* NbZrO4 [No. 12]: r²SCAN calculated energy gap 0.5 eV
* Ba4TiIr2O12 [P63mc]: r²SCAN calculated energy gap 0.9 eV
* GaAuSe2 [No. 5]: HSE06 calculated energy gap 2.2 eV
* Au6Pd4V5 [No. 12]: r²SCAN calculated energy gap 0.0 eV
* Y2Ge3N4 [No. 14]: r²SCAN calculated energy gap 0.0 eV
* CaCu3Ge2V2O12 [No. 201]: HSE06 calculated energy gap 2.5 eV
* GaBa3Na3As4 [No. 186]: DD-r2SCANH with spin-orbit coupling calculated energy gap 1.2 eV
* Ta2O2N [P63/m]: r²SCAN (remark: without spin-orbit coupling) calculated energy gap 0.0 eV
* RuVAs [No. 62]: r²SCAN calculated energy gap 0.0 eV
* MoTiO4F2 [No. 7]: HSE06 calculated energy gap 3.3 eV
* Mg4GeSiO8 [No. 216]: G0W0 with spin-orbit coupling calculated energy gap 7.4 eV
* TiSi2N4 [No. 12]: r²SCAN calculated energy gap 2.4 eV